Simulation summary

* CeThN2 [R-3m]: r2SCAN elongation of the equilibrium morphology 1, ECS flatness 1, mean surface energy of the equilibrium morphology 1.023 J m-2, E_f of a 5 nm nanoparticle -1.574 eV per atom
* Sn2RuTm [No. 63]: r2SCAN elongation of the equilibrium morphology 1.04, ECS flatness 1.1, relative area of the most exposed facet family in the Wulff construction 28.8 %, mean surface energy of the equilibrium morphology 1.13 J m-2, E_f of a 5 nm nanoparticle -0.352 eV per atom, equilibrium morphology sphericity 0.96
* Mn2LaSi2 [No. 139]: r2SCAN elongation of the equilibrium morphology 1, ECS flatness 1.28, relative area of the most exposed facet family in the Wulff construction 58 %, mean surface energy of the equilibrium morphology 1.245 J m-2, E_f of a 5 nm nanoparticle -0.443 eV per atom, equilibrium morphology sphericity 0.91
* InCo2Zr2 [No. 127]: r2SCAN elongation of the equilibrium morphology 1.01, ECS flatness 1, relative area of the most exposed facet family in the Wulff construction 35 %, mean surface energy of the equilibrium morphology 1.82 J m-2, E_f of a 5 nm nanoparticle -0.099 eV per atom, equilibrium morphology sphericity 0.96
* InBa4SbO8 [No. 65]: r2SCAN elongation of the equilibrium morphology 1, ECS flatness 1.466, relative area of the most exposed facet family in the Wulff construction 41 %, mean surface energy of the equilibrium morphology 0.80 J m-2, E_f of a 5 nm nanoparticle -2.451 eV per atom, equilibrium morphology sphericity 0.88
* NaAsS2 [P21/c]: r2SCAN+rVV10 elongation of the equilibrium morphology 1.72, ECS flatness 1.032, relative area of the most exposed facet family in the Wulff construction 32 %, mean surface energy of the equilibrium morphology 0.29 J m-2, E_f of a 5 nm nanoparticle -0.659 eV per atom, equilibrium morphology sphericity 0.84
* Ga10La3Li [No. 47]: r2SCAN+rVV10 elongation of the equilibrium morphology 1.08, ECS flatness 1.048, relative area of the most exposed facet family in the Wulff construction 53 %, mean surface energy of the equilibrium morphology 1.15 J m-2, E_f of a 5 nm nanoparticle -0.427 eV per atom, equilibrium morphology sphericity 0.94
* Ce3PuO8 [Cmmm]: r2SCAN elongation of the equilibrium morphology 1, ECS flatness 1.01, relative area of the most exposed facet family in the Wulff construction 51 %, mean surface energy of the equilibrium morphology 0.847 J m-2, E_f of a 5 nm nanoparticle -3.582 eV per atom, equilibrium morphology sphericity 0.85
* AlZn3Rh4 [No. 123]: r2SCAN elongation of the equilibrium morphology 1, ECS flatness 1.02, mean surface energy of the equilibrium morphology 2.05 J m-2, E_f of a 5 nm nanoparticle -0.437 eV per atom, equilibrium morphology sphericity 0.94
* ZrHf4N4 [No. 87]: r2SCAN+rVV10 elongation of the equilibrium morphology 1, ECS flatness 1.007, relative area of the most exposed facet family in the Wulff construction 61 %, mean surface energy of the equilibrium morphology 2.04 J m-2, E_f of a 5 nm nanoparticle -1.566 eV per atom, equilibrium morphology sphericity 0.84
* SnMg7 [No. 187]: r2SCAN elongation of the equilibrium morphology 1, ECS flatness 1.06, relative area of the most exposed facet family in the Wulff construction 38 %, mean surface energy of the equilibrium morphology 0.62 J m-2, E_f of a 5 nm nanoparticle 0.070 eV per atom, equilibrium morphology sphericity 0.92
* Cu2CdO4 [I41/a]: r2SCAN+U elongation of the equilibrium morphology 1.16, ECS flatness 1, relative area of the most exposed facet family in the Wulff construction 32 %, mean surface energy of the equilibrium morphology 1.38 J m-2, E_f of a 5 nm nanoparticle -0.731 eV per atom, {001} Wulff area fraction 4.6 %
* Ni2BiTe2 [No. 194]: r2SCAN+rVV10 elongation of the equilibrium morphology 1, ECS flatness 2.83, relative area of the most exposed facet family in the Wulff construction 55 %, mean surface energy of the equilibrium morphology 0.49 J m-2, E_f of a 5 nm nanoparticle -0.077 eV per atom, equilibrium morphology sphericity 0.78
* ZnSc2N [No. 63]: r2SCAN elongation of the equilibrium morphology 1.11, ECS flatness 1.019, relative area of the most exposed facet family in the Wulff construction 48 %, mean surface energy of the equilibrium morphology 1.46 J m-2, E_f of a 5 nm nanoparticle -1.054 eV per atom, equilibrium morphology sphericity 0.90
* Mn2Si [No. 62]: r2SCAN elongation of the equilibrium morphology 1.1, ECS flatness 1.01, relative area of the most exposed facet family in the Wulff construction 30 %, mean surface energy of the equilibrium morphology 1.702 J m-2, E_f of a 5 nm nanoparticle -0.100 eV per atom, equilibrium morphology sphericity 0.94
* V2GaN [P63/mmc]: r2SCAN elongation of the equilibrium morphology 1.48, ECS flatness 1, relative area of the most exposed facet family in the Wulff construction 41 %, mean surface energy of the equilibrium morphology 1.823 J m-2, E_f of a 5 nm nanoparticle -0.692 eV per atom, equilibrium morphology sphericity 0.93